DFT results

amorphous HfO2 with 6.7 OH/nm², reaction O-H* + SiH3Me → O-SiH2Me* + H2 (SiH3Me = methylsilane), cell footprint 1.19 nm², gas pressure set to 10 Pa
functional: transition-state theory on HSE06-D3(BJ)//r2SCAN+rVV10
remark: not checked against measurements; one patch of a glass that a learned potential made; other bonds change too
Arrhenius activation energy for desorption of the gaseous product at 250 °C: 0.02 eV
log10 of the desorption rate constant of the gaseous product in s⁻¹ at 250 °C: 12.7

amorphous SiO2 with 4.1 OH per nm², reaction [C4H9O3P]H* + Hf(NMe2)4 → [C4H9O3P]Hf(NMe2)3* + HNMe2 (Hf(NMe2)4 = tetrakis(dimethylamido)hafnium) at a full inhibitor layer of butylphosphonic acid (bound by BuPO3H2 + OH* → PC4H10O3* + H2O; 3.4 per nm²), 1.45 nm² cell, gas at 10 Pa
functional: transition-state theory on r2SCAN+rVV10
remark: not checked against measurements; a chelated product may be lower; one patch of a glass that a learned potential made; the slab has a lower form; with estimated vibrations
Arrhenius activation energy for desorption of the gaseous product at 250 °C: 0.54 eV
log10 of the prefactor of desorption of the gaseous product in s⁻¹ at 250 °C: 16.8
log10 of the desorption rate constant of the gaseous product in s⁻¹ at 250 °C: 11.6

β-Si3N4(0001) with 6.0 Si-H and 6.0 NH per nm², reaction Si-H* + HfCl4 → Si-Cl* + HfHCl3, 1.50 nm² cell, gas at 10 Pa
functional: transition-state theory on r2SCAN+rVV10
remark: not checked against measurements
Arrhenius activation energy for desorption of the gaseous product at 250 °C: 0.63 eV
log10 of the prefactor of desorption of the gaseous product in s⁻¹ at 250 °C: 17.5
log10 of the desorption rate constant of the gaseous product in s⁻¹ at 250 °C: 11.4

amorphous Ta2O5 with 4.7 OH per nm², reaction O-H* + Hf(MeCp)2Me(OMe) → O-Hf(MeCp)2(OMe)* + CH4 (Hf(MeCp)2Me(OMe) = methoxo(methyl)bis(methylcyclopentadienyl)hafnium), 1.27 nm² cell, gas at 10 Pa
functional: transition-state theory on rev-vdW-DF2//r2SCAN+rVV10
remark: not checked against measurements; one patch of a glass that a learned potential made; the slab has a lower form
Arrhenius activation energy for desorption of the gaseous product at 250 °C: 0.09 eV
log10 of the desorption rate constant of the gaseous product in s⁻¹ at 250 °C: 12.5